First-principles data

| Formula | Space group | Case | Method | Result |
|---|---|---|---|---|
| orthorhombic magnesium tin nitride | - | C in an interstitial position | DFT-r2SCAN | binding energy of one added C atom -3.66 eV; volume that one added C atom takes up 14.1 Å³; change of the cell's net moment with one C atom added 0.00 μB |
| rhombohedral Co3In2 (10-11) surface | R-3m | - | DFT-r2SCAN | work function 4.48 eV |
| tetragonal Bi2FeO6 | P4_2/mnm | - | r²SCAN+U | energy of formation -1.21 eV per atom |
| triclinic TaCd7Sn8Sb8As8 | P1 | - | r²SCAN+rVV10 | density 5.84 g/cm³; energy above competing phases 111 meV/atom; cohesive energy 2.92 eV/atom; states at Fermi level 0.16 per eV per atom |
| monoclinic Nd5Te7 | C2/m | - | DFT-r2SCAN | volume 35.2 Å³ per atom |
| rhombohedral ThHf2Co9 | R-3m | - | DFT-r2SCAN | elongation of the equilibrium shape 1.03; flatness of the equilibrium shape 1; share of the equilibrium shape on its main form of face 29 %; mean surface energy of the equilibrium shape 2.16 J/m²; formation energy of a 5 nm particle 0.066 eV per atom; sphericity of the equilibrium shape 0.97 |
| Zn2InSbO6 | R3 | (11-20) surface, against: water | r²SCAN+rVV10 | semilocal ionisation energy 7.58 eV; semilocal electron affinity 5.63 eV |
| orthorhombic Cs2SmF5 | Pnma | - | DFT-r2SCAN | density 5.09 g/cm³; energy above competing phases -18 meV/atom |